Computed values

diffusion of the F interstitial or interstitialcy along the Σ7 (21-30) twin boundary in WC-type TaN | r2SCAN (remark: not checked against measurements) | migration barrier (along [0001]) 1.94 eV | migration barrier (along [4-510]) 3.94 eV | migration barrier in the easiest direction minus the bulk's -1.91 eV | migration barrier in the easiest direction minus the bulk's, plus the segregation energy -6.04 eV
TaTiN₂ (I4₁/amd), interstitial germanium diffusion, an ordered alloy | PBEsol on r2SCAN geometries (remark: not checked against measurements) | migration barrier (in all three dimensions) 1.96 eV | solution energy at the highest saddle (against bulk Ge) 11.52 eV | energy of the true interstitial above the lowest form, where it takes a host atom's site 1.36 eV | migration barrier as a true interstitial, never resting on a host atom's site 0.92 eV
θ-Al₂O₃ (C2/m), interstitial iron diffusion, path: the lowest for long-range travel along one line, charge +3 | HSE06 (remark: not checked against measurements) | migration barrier 0.54 eV
ZrSi₂ (Cmcm), interstitial ruthenium diffusion, axes c < a < b | PBEsol on r2SCAN geometries (remark: not checked against measurements) | migration barrier (along [100]) 3.49 eV | upper bound on the migration barrier (within the (010) plane) 3.59 eV | upper bound on the migration barrier (in all three dimensions) 5.88 eV | solution energy at the highest saddle (against bulk Ru) 2.82 eV
diffusion of the interstitial O in bulk IrAl | RPBE (remark: the same calculation in r2SCAN missed its lab check) | migration barrier 0.25 eV
AlV₂C (P6₃/mmc), rhodium diffusion by exchange with a vacancy, on Al's site, paired with a vacancy of Al | RPBE on r2SCAN geometries (remark: not checked against measurements; activation energies built on it missed their lab check) | migration barrier (within the (001) plane) 0.92 eV | top of the highest hop in which the guest moves (above the lowest guest-vacancy pair) 0.92 eV
TiC (Fm3̄m), interstitial vanadium diffusion | r2SCAN (remark: not checked against measurements) | migration barrier (in all three dimensions) 1.07 eV | solution energy at the highest saddle (against bulk V) 7.62 eV
rock-salt ZrN (Fm-3m), Ni migration by the vacancy mechanism, path: the lowest for long-range travel, on Zr's site, paired with a vacancy of Zr | r2SCAN (remark: not checked against measurements) | migration barrier 2.63 eV
Zr (P63/mmc), Be migration by the vacancy mechanism, on Zr's site, paired with a vacancy of Zr | RPBE on r2SCAN geometries (remark: not checked against measurements) | migration barrier (within the (001) plane) 0.90 eV | upper bound on the migration barrier (in all three dimensions) 0.94 eV | top of the highest hop in which the guest moves (above the lowest guest-vacancy pair) 0.90 eV | solute-vacancy binding energy (positive if they attract) 0.00 eV
CoSi₂ (Fm3̄m), interstitial cadmium diffusion | RPBE on r2SCAN geometries (remark: not checked against measurements) | migration barrier (in all three dimensions) 2.46 eV | solution energy at the highest saddle (against bulk Cd) 5.72 eV
diffusion of the pair of substitutional Cu and a vacancy on Si sites in bulk C11b MoSi2 | RPBE (remark: not checked against measurements) | migration barrier 0.49 eV
NbB₂ (P6/mmm), interstitial lithium diffusion | r2SCAN (remark: not checked against measurements; the ideal crystal is unstable in this method) | migration barrier (within the (001) plane) 0.38 eV | migration barrier (in all three dimensions) 1.39 eV | solution energy at the highest saddle (against bulk Li) 6.59 eV | energy of the true interstitial above the lowest form, where it takes a host atom's site 0.06 eV | migration barrier as a true interstitial, never resting on a host atom's site 0.32 eV